β-Si3N4(0001) with 6.0 OH/nm² and 6.0 NH/nm², reaction Ru(tmm)(CO)3 → Ru(tmm)(CO)2* + CO (Ru(tmm)(CO)3 = tricarbonyl(trimethylenemethane)ruthenium), 1.50 nm² slab cell, gas phase at 10 Pa by transition-state theory on rev-vdW-DF2//r2SCAN+rVV10 (remark: this method missed its lab check on sticking probabilities; the slab has a lower form; with estimated vibrations) → Arrhenius activation energy of the reaction from the adsorbed state (250 °C) 1.71 eV, log10 of the rate constant of the reaction from the adsorbed state in s⁻¹ (250 °C) -3.2, log10 of the reverse rate constant in s⁻¹ (250 °C) 8.2, log10 of the reaction probability per collision (250 °C) -16.7
Ru (0001), bare, reaction [C2H3O2]* + Ru(cymene)(chd) → [C2H3O2]Ru(cymene)* + chd (Ru(cymene)(chd) = (1,3-cyclohexadiene)(p-cymene)ruthenium) at a full inhibitor layer of acetic acid (bound by AcOH → C2H3O2* + ½ H2; 7.6 per nm²), 1.57 nm² slab cell, gas phase at 10 Pa by transition-state theory on r2SCAN+rVV10 (remark: not checked against measurements; from a constrained structure, not a true saddle; the constraint may raise the top; with estimated vibrations) → Arrhenius activation energy of the reaction from the adsorbed state (250 °C) 2.96 eV, log10 of the prefactor of the reaction from the adsorbed state in s⁻¹ (250 °C) 12.3, log10 of the rate constant of the reaction from the adsorbed state in s⁻¹ (250 °C) -16.2, log10 of the reaction probability per collision (250 °C) -32.6
a-HfO2 (6.7 OH/nm²), reaction O-H* + Hf(NEtMe)4 → O-Hf(NEtMe)3* + HNEtMe (Hf(NEtMe)4 = tetrakis(ethylmethylamido)hafnium) at a full inhibitor layer of bis(dimethylamino)dimethylsilane (bound by SiMe2(NMe2)2 + H* → SiC4H12N* + C2H7N; 1.7 per nm²), less one molecule per cell,, 1.19 nm² slab cell, gas phase at 10 Pa by transition-state theory on ωB97M-V//r2SCAN+rVV10 (remark: not checked against measurements; crowded by its periodic images; one patch of a glass that a learned potential made; other bonds change too; with estimated vibrations) → Arrhenius activation energy of the reaction from the adsorbed state (250 °C) 0.00 eV, log10 of the rate constant of the reaction from the adsorbed state in s⁻¹ (250 °C) 9.4
Ge(100)-(2×1), with one H on each dimer atom, reaction Ge-H* + GeCl4 → Ge-Cl* + GeHCl3, 1.28 nm² cell, gas at 10 Pa by transition-state theory on optB88-vdW//r2SCAN+rVV10 (remark: r2SCAN+rVV10 missed its lab check on sticking probabilities; with estimated vibrations) → Arrhenius activation energy of the reaction from the adsorbed state (250 °C) 0.92 eV, log10 of the rate constant of the reaction from the adsorbed state in s⁻¹ (250 °C) 3.5, log10 of the reverse rate constant in s⁻¹ (250 °C) 0.7, log10 of the reaction probability per collision (250 °C) -8.9
amorphous MoO3 with 4.1 OH per nm² (a model of molybdenum's native oxide), reaction Si(nPr)(OMe)3 → Si(nPr)(OMe)2* + OMe* (Si(nPr)(OMe)3 = trimethoxy(propyl)silane), 1.46 nm² cell, gas at 10 Pa by transition-state theory on optB88-vdW//r2SCAN+rVV10 (remark: r2SCAN+rVV10 missed its lab check on sticking probabilities; from a constrained structure, not a true saddle; one patch of a glass that a learned potential made; with estimated vibrations) → Arrhenius activation energy of the reaction from the adsorbed state (250 °C) 0.74 eV, log10 of the rate constant of the reaction from the adsorbed state in s⁻¹ (250 °C) 4.7, log10 of the reverse rate constant in s⁻¹ (250 °C) 2.6, log10 of the forward rate per site in s⁻¹, ignoring the reverse reaction (250 °C) 0.1
amorphous SiO2 with 4.1 OH per nm², reaction C4H10O3P* + H2 → BuPO3H2 + H* at a full inhibitor layer of butylphosphonic acid (bound by BuPO3H2 + OH* → PC4H10O3* + H2O; 3.4 per nm²), 1.45 nm² cell, gas at 10 Pa by transition-state theory on r2SCAN+rVV10 (remark: this method missed its lab check on layers' densities and losses; one patch of a glass that a learned potential made; the slab has a lower form) → Arrhenius activation energy of the reaction from the adsorbed state (250 °C) 1.36 eV, log10 of the prefactor of the reaction from the adsorbed state in s⁻¹ (250 °C) 9.2, log10 of the rate constant of the reaction from the adsorbed state in s⁻¹ (250 °C) -3.9, log10 of the reverse rate constant in s⁻¹ (250 °C) 5.7, Arrhenius activation energy of desorption of the gaseous product (250 °C) 1.23 eV, log10 of the prefactor of desorption of the gaseous product in s⁻¹ (250 °C) 19.4
a-Ta2O5 (4.7 OH/nm²), reaction Ru(tmm)(CO)3 → Ru(tmm)(CO)2* + CO (Ru(tmm)(CO)3 = tricarbonyl(trimethylenemethane)ruthenium) at a full inhibitor layer of trimethoxy(propyl)silane (bound by Si(nPr)(OMe)3 + H* → SiC5H13O2* + CH4O; 1.6 per nm²), 1.27 nm² slab cell, gas phase at 10 Pa by transition-state theory on HSE06-D3(BJ)//r2SCAN+rVV10 (remark: not checked against measurements; an unconfirmed saddle; one patch of a glass that a learned potential made; the slab has a lower form; with estimated vibrations) → Arrhenius activation energy of the reaction from the adsorbed state (250 °C) 1.75 eV, log10 of the rate constant of the reaction from the adsorbed state in s⁻¹ (250 °C) -4.1, log10 of the reverse rate constant in s⁻¹ (250 °C) 7.1, log10 of the reaction probability per collision (250 °C) -15.6
a-TiO2 (4.1 OH/nm²), reaction O-H* + HfCl4 → O-HfCl3* + HCl at a full inhibitor layer of pyridine (bound by pyridine + H* → C5H6N*; 1.4 per nm²), less one molecule per cell,, 1.46 nm² slab cell, gas phase at 10 Pa by transition-state theory on HSE06-D3(BJ)//r2SCAN+rVV10 (remark: not checked against measurements; one patch of a glass that a learned potential made; with estimated vibrations) → Arrhenius activation energy of the reaction from the adsorbed state (250 °C) 1.45 eV, log10 of the rate constant of the reaction from the adsorbed state in s⁻¹ (250 °C) -0.8, log10 of the reverse rate constant in s⁻¹ (250 °C) 10.2, Arrhenius activation energy of desorption of the gaseous product (250 °C) 0.40 eV, log10 of the rate constant of desorption of the gaseous product in s⁻¹ (250 °C) 11.9, log10 of the reaction probability per collision (250 °C) 0.0
Cu2O(100) with 5.6 bridging OH per nm² (a model of copper's native oxide), reaction O-H* + Ru(tmm)(CO)3 → O-Ru(CO)3(tmm·H)* (Ru(tmm)(CO)3 = tricarbonyl(trimethylenemethane)ruthenium) at a full inhibitor layer of 3-hexyne (bound by hexyne + H* → C6H11*; 2.8 per nm²), less one molecule per cell,, 1.43 nm² cell, gas at 10 Pa by transition-state theory on HSE06-D3(BJ)//r2SCAN+rVV10 (remark: not checked against measurements; with estimated vibrations) → Arrhenius activation energy of the reaction from the adsorbed state (250 °C) 1.85 eV, log10 of the rate constant of the reaction from the adsorbed state in s⁻¹ (250 °C) -5.0, log10 of the reverse rate constant in s⁻¹ (250 °C) 8.2, log10 of the forward rate per site in s⁻¹, ignoring the reverse reaction (250 °C) -10.8
TiN (100), bare, reaction BuCHCH2 → C6H11* + H* (by C-H scission, on the surface's metal atoms; BuCHCH2 = 1-hexene), 1.16 nm² slab cell, gas phase at 10 Pa by transition-state theory on rev-vdW-DF2//r2SCAN+rVV10 (remark: this method missed its lab check on sticking probabilities; crowded by its periodic images) → Arrhenius activation energy of the reaction from the adsorbed state (250 °C) 1.20 eV, log10 of the rate constant of the reaction from the adsorbed state in s⁻¹ (250 °C) 1.2
bare Co(0001), reaction SiMe3(NMe2) → C5H14NSi* + H* (by C-H scission; SiMe3(NMe2) = (dimethylamino)trimethylsilane), 0.84 nm² cell, gas at 10 Pa by transition-state theory on r2SCAN+rVV10 (remark: this method missed its lab check on sticking probabilities) → Arrhenius activation energy of the reaction from the adsorbed state (250 °C) 0.56 eV, log10 of the prefactor of the reaction from the adsorbed state in s⁻¹ (250 °C) 13.8, log10 of the rate constant of the reaction from the adsorbed state in s⁻¹ (250 °C) 8.4, log10 of the reverse rate constant in s⁻¹ (250 °C) 5.4, log10 of the reaction probability per collision (250 °C) -0.5
bare W(110), reaction HfCp(NMe2)3 → C11H22HfN3* + H* (by C-H scission; HfCp(NMe2)3 = (cyclopentadienyl)tris(dimethylamido)hafnium) at a full inhibitor layer of trichloro(propyl)silane (bound by Si(nPr)Cl3 → SiC3H7* + 3 Cl*; 1.3 per nm²), less one molecule per cell,, 1.48 nm² cell, gas at 10 Pa by transition-state theory on r2SCAN+rVV10 (remark: not checked against measurements; an unconfirmed saddle; the inhibitors move aside, over an unknown barrier; with estimated vibrations) → Arrhenius activation energy of the reaction from the adsorbed state (250 °C) 0.26 eV, log10 of the prefactor of the reaction from the adsorbed state in s⁻¹ (250 °C) 13.1, log10 of the rate constant of the reaction from the adsorbed state in s⁻¹ (250 °C) 10.6, log10 of the reverse rate constant in s⁻¹ (250 °C) -0.5, log10 of the reaction probability per collision (250 °C) 0.0
Mo (110), bare, reaction SiH2(NEt2)2 → C8H21N2Si* + H* (by C-H scission; SiH2(NEt2)2 = bis(diethylamino)silane) at a full inhibitor layer of butanethiol (bound by BuSH → C4H9S* + ½ H2; 5.9 per nm²), less one molecule per cell,, 1.54 nm² slab cell, gas phase at 10 Pa by transition-state theory on r2SCAN+rVV10 (remark: not checked against measurements; an unconfirmed saddle; with estimated vibrations) → Arrhenius activation energy of the reaction from the adsorbed state (250 °C) 1.35 eV, log10 of the prefactor of the reaction from the adsorbed state in s⁻¹ (250 °C) 11.7, log10 of the rate constant of the reaction from the adsorbed state in s⁻¹ (250 °C) -1.3, log10 of the reverse rate constant in s⁻¹ (250 °C) 3.4, log10 of the reaction probability per collision (250 °C) -16.8
Cu (111), bare, reaction Hf(NMe2)4 → C8H23HfN4* + H* (by C-H scission; Hf(NMe2)4 = tetrakis(dimethylamido)hafnium) at a full inhibitor layer of pyridine (bound by pyridine → C5H4N* + ½ H2; 4.7 per nm²), less one molecule per cell,, 1.48 nm² slab cell, gas phase at 10 Pa by transition-state theory on r2SCAN+rVV10 (remark: not checked against measurements; from a constrained structure, not a true saddle; with estimated vibrations) → Arrhenius activation energy of the reaction from the adsorbed state (250 °C) 1.38 eV, log10 of the prefactor of the reaction from the adsorbed state in s⁻¹ (250 °C) 9.9, log10 of the rate constant of the reaction from the adsorbed state in s⁻¹ (250 °C) -3.4, log10 of the reaction probability per collision (250 °C) -14.1
amorphous Al2O3 with 7.2 OH per nm², reaction [C6H6N]* + WF6 → F* + [C6H6N]WF5 at a full inhibitor layer of aniline (bound by aniline + OH* → C6H6N* + H2O; 4.5 per nm²), less one molecule per cell,, 1.11 nm² cell, gas at 10 Pa by transition-state theory on r2SCAN+rVV10 (remark: not checked against measurements; from a constrained structure, not a true saddle; one patch of a glass that a learned potential made; the slab has a lower form; with estimated vibrations) → Arrhenius activation energy of the reaction from the adsorbed state (400 °C) 1.54 eV, log10 of the prefactor of the reaction from the adsorbed state in s⁻¹ (400 °C) 13.3, log10 of the rate constant of the reaction from the adsorbed state in s⁻¹ (400 °C) 1.7, log10 of the reaction probability per collision (400 °C) -10.0
a-InGaZnO4 (6.9 OH/nm²), reaction [C6H6N]* + MoO2Cl2 → Cl* + [C6H6N]MoO2Cl at a full inhibitor layer of aniline (bound by aniline + OH* → C6H6N* + H2O; 4.3 per nm²), less one molecule per cell,, 1.16 nm² slab cell, gas phase at 10 Pa by transition-state theory on rev-vdW-DF2//r2SCAN+rVV10 (remark: not checked against measurements; an unconfirmed saddle; one patch of a glass that a learned potential made; the slab has a lower form; with estimated vibrations) → Arrhenius activation energy of the reaction from the adsorbed state (400 °C) 0.91 eV, log10 of the rate constant of the reaction from the adsorbed state in s⁻¹ (400 °C) 6.4, log10 of the reaction probability per collision (400 °C) -5.7